{"formula": "monoclinic Ni2Pt3O8", "sg": "#12", "xc": "r2SCAN+U", "antiferromagnetic-to-paramagnetic transition temperature [K]": 24, "mean-field ordering temperature [K]": 37, "Weiss temperature [K]": -35, "magnon bandwidth [meV]": 10, "maximum spin wave speed c_max [km/s]": 4.0, "lowest magnon velocity [km/s]": 2.6}
{"formula": "orthorhombic CdZn4Te4S", "sg": "#44", "xc": "r2SCAN+rVV10 shifted to the HSE06 gap", "long-wavelength index of refraction": 2.66, "optical dielectric constant": 7.09, "refractive index at 589 nm": 2.97, "long-wavelength birefringence": 0.019, "birefringence at 589 nm": 0.047, "absorption threshold for vertical transitions at α = 1 μm⁻¹ [eV]": 2.18}
{"formula": "Rb3CuHg2F9", "sg": "C2/m", "xc": "r2SCAN", "computed band gap [eV]": 0.6}
{"formula": "Ti2NiGa", "sg": "P4/mmm", "xc": "r2SCAN", "ρλ figure of merit along the worst transport axis [×10⁻¹⁶ Ω m²]": 37.6, "spin polarization of the current [%]": 20}